DFT-PBEsol gives orthorhombic Gd3Pd5RhIn3 [Imm2, No. 44] an energy of mixing from GdPd2In and GdRh2In in the Fm-3m structure of 10.45 meV/atom, a Poisson's ratio (Hill average) of 0.386, a longitudinal speed of sound in a polycrystal of 3.860 km/s, a transverse speed of sound in a polycrystal of 1.666 km/s and an elastic Debye temperature of 210.5 K.
DFT-r2SCAN predicts that TaW3 [Immm] has a volume of 16 Å³ per atom.
rev-vdW-DF2 gives monoclinic CaAs2 [P2_1/m, No. 11] a calculated band gap of 0.0 eV.
HSE12s gives VNi [P21/m] (-0.8% uniaxial strain along [010]) a lowest optical phonon at the zone centre (negative if imaginary) of 110.8 cm⁻¹.